{"compound": "vacant triply coordinated oxygen site next to one Ti and one Mg atom in HfO2 with Δμ(O) set to −2 eV", "method": "r2SCAN (Freysoldt)", "remark": "Fermi level 2 eV below the conduction edge", "formation energy [eV]": 1.72}